DFT results

[CCSD(T)//ωB97X-D3(BJ)] gas-phase dissociative ionization e⁻ + Sb(OEt) → Sb + OEt⁺ (rearranged) + 2 e⁻ (remark: not checked against measurements): E_th (thermochemical, 0 K) = 8.76 eV
[PBEsol on HSE06 geometries] Si, substitutional S paired with an interstitial O atom, charge +1, spin 1/2, about C1 symmetry, nucleus: Si with 4 Si at 2.35 to 2.36 Å, 3.65 Å from the atom with the most spin: spin density integrated over the atom's Voronoi cell = 0.025 electrons
[r2SCAN ΔSCF on r2SCAN+rVV10 geometries] clean monoclinic HfO₂(-111) slab, surface O atom (bonded to 2 Hf, and to Hf of the adsorbate; 0.1 Å above the adsorbate-free surface's top heavy atom) beside intact adsorbed Hf(NMe2)4, coverage 0.76 × 10¹⁴ cm⁻² (remark: its lab check passed, but had no case like this): oxygen 1s ionisation energy referred to the adsorbate-free surface's vacuum level after calibration against a single measured line = 534.81 eV, O 1s core-level shift with respect to the substrate line = -0.67 eV, O 1s core-level shift excluding final-state screening, relative to the same line of the substrate = -0.70 eV, final-state (screening) contribution to the O 1s binding energy shift from the substrate line = 0.03 eV
[transition-state theory on rev-vdW-DF2//r2SCAN+rVV10 (no better than guessing on published processes)] pair of bare Mo(110) and, as its reference, amorphous HfO₂ with 6.7 OH/nm², initial uptake of MoO2Br2 with no inhibitor, P_prec = 10 Pa (remark: this method missed its lab check on sticking probabilities; first steps on ideal surfaces, not a film's selectivity; one patch of a glass that a learned potential made; the limits are for a further step that takes 1 s or no time; this approach missed its lab check on selectivity; uptake on Mo(110) may be too high): lower limit of the common logarithm of the Mo(110)-to-HfO₂ uptake-rate ratio at 550 °C = 0.0, log10(uptake rate on Mo(110) / uptake rate on HfO₂) at 550 °C, upper limit = 1.1
[r2SCAN+rVV10] Ti-doped orthorhombic Pbcn HfO₂ with 6.25% of cation sites doped, in-plane cell vectors of the polar phase's (001) plane scaled by -3% biaxial strain, own orientation of lowest energy, one special quasi-random Hf₃₀Ti₂O₆₄ cell: ECN of Ti = 5.6, mean bond distance of Ti to its bonded neighbours = 1.954 angstrom, ECN of Hf = 5.8, mean bond distance of Hf to its bonded neighbours = 2.068 angstrom, ECN of O = 2.9, mean bond distance of O to its bonded neighbours = 2.059 angstrom
[r2SCAN+rVV10] P21/c ZrO₂ with 3.12% of the cations replaced by Ca, charge-balanced by O vacancies at 1.56% site concentration, in-plane cell vectors of the polar phase's (001) plane scaled by -1% biaxial strain, own orientation of lowest energy, one special quasi-random Zr₃₁CaO₆₃ cell (remark: not checked against measurements): theoretical electronic band gap (counting any defect levels) = 4.13 eV
[r2SCAN+rVV10] B/P co-doped amorphous silica (3 B and 2 P per 14 Si, Si₂₈B₆P₄O₇₅ supercell), one HF molecule, one amorphous cell, at its Si8B2O10 ring bottleneck, nearest atom 2.28 Å from the center in the gas-free matrix, minimum penetrant–matrix distance H–O 1.49 Å (remark: not checked against measurements; the glass is a bond-switching model; for the intact gas, which may also react with the glass): percolation barrier for permeation through the glass, measured from the free gas = 0.15 eV, migration energy E_m (deepest site to the peak of the lowest-barrier path across the glass) = 0.92 eV, ZPE correction to the permeation barrier = 0.09 eV
[RPBE on rescaled r2SCAN geometries] Mo in Im-3m, suspended (110)-oriented film, 2.9 nm in thickness,, 13-monolayer film, J ∥ [001], 300 K (remark: not checked against measurements): ballistic electrical conductance per unit width with a rigid -0.2 eV shift of the Fermi level = 44.6 G₀/nm, ballistic electrical conductance per unit width with a rigid -0.1 eV shift of the Fermi level = 47.2 G₀/nm, ballistic electrical conductance per unit width with a rigid +0.1 eV shift of the Fermi level = 50.1 G₀/nm, ballistic electrical conductance per unit width with a rigid +0.2 eV shift of the Fermi level = 52.8 G₀/nm
[r2SCAN+rVV10] Mo(C6H6)2 adsorbed on amorphous SiO2 with 4.1 Si-CH3 per nm², coverage 0.69 per nm², intact (remark: not checked against measurements; one small patch, and a learned potential made the glass): adsorption energy (negative if bound) = -0.57 eV
[PBE0-D3(BJ)//ωB97X-D3(BJ)] the gas-phase dissociative ionization e⁻ + OsS3 → OsS2 + S⁺ + 2 e⁻ (remark: not checked against measurements): E_th (thermochemical, 0 K) = 15.24 eV
[GGA-PBEsol] Lu-doped wurtzite Al₀.₇₅Sc₀.₂₅N with Lu on 2.08% of cation sites, stress-free, Al₃₅Sc₁₂LuN₄₈ SQS supercell, one configuration: stiffened longitudinal acoustic velocity along c = 8.71 km s⁻¹
[r²SCAN] polar orthorhombic (Pca21) Hf0.5Zr0.5O2 with Al on 12.5% of the cation sites and F on 6.25% of the anion sites, stress-free, one quasi-random Hf14Zr14Al4O60F4 cell (remark: not checked against measurements; a more distorted form of the stress-free polar phase is lower; uncertain, as one strain is very soft): B_VRH = 169 GPa, shear modulus G (VRH) = 80 GPa
[rev-vdW-DF2] elementary step CHNH* + * → CH* + NH* on Co(0001) (remark: not checked against measurements): surface reaction energy ΔE, each adsorbate in its own cell = -0.45 eV
[ωB97M-V/C-PCM//B3LYP-D4] the aqueous reaction HF + Ta(O)(OH)2(NHTa(O)(OH)2) → Ta(O)(OH)2(NH2) + Ta(O)F(OH)2, undissociated molecules at 1 mol/L in pure water, no explicit solvent (remark: checked against only a few measurements): change in Gibbs energy on reaction at 25 °C = -56.4 kJ/mol
[PBEsol ΔSCF on r2SCAN+rVV10 geometries] amorphous InGaZnO₄ with a surface OH density of 6.9 nm⁻², Cl atom (bonded to Zr; accepting an H bond from O; Cl-Zr 2.44 Å) of intact adsorbed ZrCl4, coverage 0.86 × 10¹⁴ cm⁻² (remark: its lab check passed, but had no case like this; one small patch, and a learned potential made the glass; the surface is metastable, as it has a lower form; a bond of the surface opens): chlorine 2p3/2 ionisation energy referred to the adsorbate-free surface's vacuum level after calibration against a single measured line = 202.44 eV
[HISS] V_O defect in the interface region of a-HfO₂ on a-InGaZn₄O₇, mixed Ga/Zn coordination (2 Ga, 1 Zn), 6.7 Å inside a-InGaZn₄O₇ from interface 1 (remark: one site in one model; a metastable level in HSE06; the same calculation in HSE06 missed its lab check): Fermi level above the amorphous InGaZn₄O₇ VBM at which charge states +1 and 0 have equal formation energy = 2.35 eV
[RPBE//rev-vdW-DF2] HCOO on the (0001) surface of ruthenium precovered with 9.8 CO species per nm², simulation cell of 1.02 nm² in the surface plane (remark: the same calculation in rev-vdW-DF2 missed its lab check on clean surfaces): energy of formation from H₂O(g), CH₄(g) and H₂(g) = 2.34 eV, shift in adsorption energy vs. the clean surface (positive if weaker) = 0.78 eV
[ωB97M-V//ωB97X-D3(BJ)] the gas-phase dissociation Ni(PF3)3⁺ → Ni(PF3)2 + PF3⁺ (remark: not checked against measurements; the double hybrid and the other functionals disagree): dissociation energy at 0 K = 5.09 eV
[optB88-vdW//rev-vdW-DF2] decomposition of *SiCl₂SiCl₃ to *SiCl₃ and *SiCl₂ over ScSi(010) terminated by both Sc and Si (lattice constants c < a < b) (remark: the same calculation in rev-vdW-DF2 missed its lab check; a bond is so stretched that an adsorbate may be little more than its pieces; only an estimate, as no saddle converged; further bonds break past the saddle): forward activation barrier from the adsorbed reactant = 0.29 eV
[HSE06 on r2SCAN geometries] an extra Al atom in densified amorphous SiO2, charge +1, Fermi level at mid-gap, mean over cells' lowest sites (remark: not checked against measurements; the glass is a bond-switching model): solution energy referenced to the isolated Al atom = -2.96 eV
[transition-state theory on optB88-vdW//r2SCAN+rVV10] clean Pt(111) surface, reaction butanal → C4H7O* + H* (by C-H scission), 10 Pa gas pressure, 1.07 nm² cell (remark: r2SCAN+rVV10 missed its lab check on sticking probabilities; assumes that the H is carried off; its electronic state is in doubt): log10 of the net turnover frequency in s⁻¹ at 150 °C, neglecting competing reactions = 4.4, log10 of the net turnover frequency in s⁻¹ at 250 °C, neglecting competing reactions = 3.6, log10 of the net turnover frequency in s⁻¹ at 350 °C, neglecting competing reactions = 2.8, log10 of the net turnover frequency in s⁻¹ at 450 °C, neglecting competing reactions = 2.3
[r2SCAN on PBEsol geometries] TiSi in Pnma, randomly distributed Ti vacancies, 6.2 defects per 100 lattice sites, i.e. 12% of the Ti sublattice: density of states at the Fermi level = 0.49 states/(eV atom)
[a collision-limit estimate on PBE0-D3(BJ)] the gas-phase reaction GaMe2(OPh) → GaMe2 + OPh (remark: not checked against measurements): log10 k_∞ (s⁻¹), upper bound, 200 °C = -17.2, log10 k_∞ (s⁻¹), upper bound, 300 °C = -10.8, log10 k_∞ (s⁻¹), upper bound, 400 °C = -6.4
[r2SCAN+rVV10] clean (10-10) face of GaN, reaction Ga(CH3)3(g) → Ga(CH3)2* + CH3* (dissociative adsorption; Ga(CH3)2 goes to the N atom and CH3 to the Ga atom) at two top atoms that surface each other across a trough (bare Ga and bare N), 1.32 nm² slab cell: transition-state interatomic distance of the Ga–N bond made in the reaction = 2.08 angstrom, transition-state interatomic distance of the C–Ga bond made in the reaction = 2.74 angstrom, transition-state interatomic distance of the Ga–C bond broken in the reaction = 2.06 angstrom, minimum possible magnitude of the imaginary frequency at the saddle point = 52 cm^-1
[PBE0-D3(BJ)//ωB97X-D3(BJ)] electron-induced dipolar dissociation of gaseous H₂CS into S⁻ and CH₂⁺ (remark: not checked against measurements): E_th (thermochemical, 0 K) = 13.88 eV
[HSE06 ΔSCF on r2SCAN+rVV10 geometries] hydroxylated monoclinic ZrO₂(-111) surface (4.5 bridging OH/nm²), F atom (bonded to Zr of the surface; F-surface Zr 1.99 Å; one of 2 alike) of reacted NF3 (split into NO (with O from the slab, with no bond to the surface) and 3 × F (on Zr)), coverage 0.75 × 10¹⁴ cm⁻² (remark: its lab check passed, but had no case like this; other products may be lower): fluorine 1s ionisation energy referred to the adsorbate-free surface's vacuum level after calibration against a single measured line = 688.49 eV
[PBE0-D3(BJ)/SMD//B3LYP-D4 with no outer waters] aqueous conversion of [Co(C6H4O2)2]²⁻ (distorted tetrahedral, quartet, ligand bound by 4 phenolic O) to [Co(C6H4O2)2(H2O)]²⁻ (trigonal bipyramidal, quartet, ligand bound by 4 phenolic O), balanced by liquid water; ligand, in any protonation state: catecholate (remark: not checked against measurements): standard free energy change ΔG° at 25 °C = 21.3 kJ/mol
[binary-encounter-Bethe (BEB) theory on Hartree-Fock orbitals with an ωB97M-V threshold] gaseous RhF2(OH), name: difluoro(hydroxo)rhodium (remark: not checked against measurements; Hartree-Fock's electronic state may differ from DFT's): total ionization cross section at an incident electron energy of 100 eV = 7.67 Å², total ionization cross section at an incident electron energy of 200 eV = 7.02 Å², total ionization cross section at an incident electron energy of 500 eV = 4.63 Å², total ionization cross section at an incident electron energy of 1000 eV = 2.95 Å²
[RPBE] PtCu3 in Pm-3m (remark: not checked against measurements): ballistic conductance per unit area across the (001) plane = 0.771 ×10¹⁵ S/m², ballistic conductance per unit area across the (110) plane = 0.837 ×10¹⁵ S/m², ballistic conductance per unit area across the (111) plane = 0.843 ×10¹⁵ S/m², direction-averaged specific Sharvin conductance = 0.816 ×10¹⁵ S/m²
[B2GP-PLYP-D3(BJ)//ωB97X-D3(BJ)] gaseous AlOCl2, name: dichlorooxoaluminium (remark: not checked against measurements): vertical ionization energy = 12.21 eV, IP_ad (cation rearranges during geometry optimization) = 10.30 eV, electron affinity (vertical) = 3.15 eV, adiabatic electron affinity (AEA) = 3.64 eV, vertical detachment energy (VDE) of the anion = 4.13 eV
[r2SCAN+rVV10] a shorted capacitor of monoclinic (P21/c) Hf0.5Zr0.5O2 (001) between Ru(0001) electrodes, 8 cation planes thick, ordered alloy, clamped to the polar phase's lattice, twofold axis a along the polar phase's long axis, hcp Ru strained to fit the film, abrupt single-domain model (remark: not checked against measurements): electrode ε_2 (lower principal value, matched to film, tensile +) = -5.9 %, maximum in-plane principal strain applied to the electrode to match the film (positive for tension) = 2.7 %
[CCSD(T)//ωB97X-D3(BJ)] gas-phase Ga(SiH₃)₂ fragmentation yielding Ga(SiH₃) and SiH₃ (remark: not checked against measurements): bond cleavage energy at 0 K = 1.41 eV